Y6Sb2TeSe3 (C2/m) / r2SCAN+rVV10 / mean Bader basin volume (Y) 16.6 Å³ / mean Bader basin volume (Sb) 40.2 Å³ / mean Bader basin volume (Te) 39.5 Å³ / mean Bader basin volume (Se) 32.6 Å³
BaLi₂S₂ (I4/mmm, No. 139) / r2SCAN / mean Bader basin volume (Li) 3.4 Å³ / mean Bader basin volume (Ba) 26.5 Å³ / mean Bader basin volume (S) 34.2 Å³
V4Ni2C (Fd-3m) / r2SCAN / mean Bader basin volume (V) 10.2 Å³ / mean Bader basin volume (Ni) 14.2 Å³ / mean Bader basin volume (C) 11.1 Å³
Ga₁₂Mg₃Sn (P4/mmm, No. 123) / r2SCAN / mean Bader basin volume (Mg) 6.2 Å³ / mean Bader basin volume (Ga) 21.2 Å³ / mean Bader basin volume (Sn) 23.7 Å³
C₁₂H₈MnN₄S₂ (C2/c, No. 15) / r2SCAN+rVV10 / mean Bader basin volume (Mn) 11.2 Å³ / mean Bader basin volume (C) 10.2 Å³ / mean Bader basin volume (N) 15.8 Å³ / mean Bader basin volume (H) 6.2 Å³ / mean Bader basin volume (S) 31.9 Å³
AlCsPbSe₃ (Cmcm, No. 63) / r2SCAN+rVV10 / mean Bader basin volume (Cs) 39.5 Å³ / mean Bader basin volume (Pb) 25.4 Å³ / mean Bader basin volume (Al) 6.8 Å³ / mean Bader basin volume (Se) 41.1 Å³
Bi₈Ca₄Pd₃ (P4̄m2, No. 115) / r2SCAN+rVV10 / mean Bader basin volume (Ca) 14.6 Å³ / mean Bader basin volume (Pd) 22.6 Å³ / mean Bader basin volume (Bi) 35.1 Å³
BaRh3Zn2 (P6/mmm) / r2SCAN / mean Bader basin volume (Ba) 23.2 Å³ / mean Bader basin volume (Rh) 19.8 Å³ / mean Bader basin volume (Zn) 12.9 Å³
Ca2PdSi2 (P4/mbm) / r2SCAN / mean Bader basin volume (Ca) 13.8 Å³ / mean Bader basin volume (Pd) 26.3 Å³ / mean Bader basin volume (Si) 23.8 Å³
BiHf₂Pd₉ (P4/mmm, No. 123) / r2SCAN / mean Bader basin volume (Hf) 12.4 Å³ / mean Bader basin volume (Pd) 16.8 Å³ / mean Bader basin volume (Bi) 19.3 Å³
Cl₆PuRb₂Tl (P2₁/c, No. 14) / r2SCAN+U / mean Bader basin volume (Rb) 29.7 Å³ / mean Bader basin volume (Tl) 32.7 Å³ / mean Bader basin volume (Pu) 20.4 Å³ / mean Bader basin volume (Cl) 37.0 Å³
Cu₂Y₅ (C2/c, No. 15) / r2SCAN / mean Bader basin volume (Y) 22.8 Å³ / mean Bader basin volume (Cu) 36.2 Å³
AsCa (P6₃/mmc, No. 194) / r2SCAN+rVV10 / mean Bader basin volume (Ca) 14.6 Å³ / mean Bader basin volume (As) 36.9 Å³
KOS₂U (P2₁/m, No. 11) / r2SCAN+rVV10 / mean Bader basin volume (K) 21.1 Å³ / mean Bader basin volume (U) 18.4 Å³ / mean Bader basin volume (O) 18.5 Å³ / mean Bader basin volume (S) 33.0 Å³
AlCoFeIr (F4̄3m, No. 216) / r2SCAN / mean Bader basin volume (Fe) 10.0 Å³ / mean Bader basin volume (Co) 12.8 Å³ / mean Bader basin volume (Ir) 23.1 Å³ / mean Bader basin volume (Al) 4.8 Å³
InMg₅ (Cmmm, No. 65) / r2SCAN / mean Bader basin volume (Mg) 15.7 Å³ / mean Bader basin volume (In) 56.1 Å³